Within DFT (PBE), Au₃NaSi₂ (P6/mmm, #191) is found to have a formation energy of -0.1 eV/atom.